Computed values

We ran DFT-PBE on a (100) film of PdAg3 (about 10 Å thick, with Ni for the outermost Pd) and found that its work function is 4.43 eV. When the (001) surface of Ni3Al4 (space group C2/m) (6.2 Å film) is calculated with RPBE, the work function is 4.11 eV. We ran rev-vdW-DF2 on In substituting for Sn in TiSnTe4 (space group P3m1) (1 in 4) and found that its density of states within about 0.4 eV of the Fermi level is 0.587 states/eV per atom. When the nickel disilicide(110) surface (space group Fm-3m) (7.7 Å film) is calculated with DFT-PBE, the surface energy is 1.09 J/m². We ran DFT-PBEsol on a neutral Ti-on-Ga antisite in TiGa3 (space group Pm-3m) (32-atom cell) and found that its density of states within about 0.4 eV of the Fermi level is 0.519 states/eV per atom. When the alpha-sodium aluminum dioxide(11-20) surface (7.2 Å film) is calculated with DFT-r2SCAN, the electron affinity is 1.56 eV. We ran DFT-PBE on the caesium triiodide(001) surface (space group Pnma) (10.5 Å film) and found that its electron affinity is 4.10 eV. When CaInAlO4 (space group R3m) is calculated with DFT-PBEsol, the energy of formation is -2.45 eV per atom. Experiment gives bulk GeBiSbTe4 (trigonal, R-3m) a band gap of 0.2 eV. We ran r2SCAN+rVV10 on a 2D form of GeBiSbTe4 (space group R3m) (2 layers) (remark: doubtful: so small a gap may close between the k-points) and found that its theoretical band gap is 0.08 eV. When O substituting for N in TaNbCN (space group Pmm2) (25% O) is calculated with DFT-PBE, the density of states within about 0.4 eV of the Fermi level is 0.450 states/eV per atom. When the Nb2CN(100) surface (space group Imm2) (9.0 Å film) is calculated with DFT-PBE, the work function is 3.96 eV. We ran DFT-r2SCAN on SnGe2N4 (space group Cc) and found that its theoretical widest gap near the Fermi level is 1.274 eV and its theoretical gap between filled and empty levels is 1.274 eV.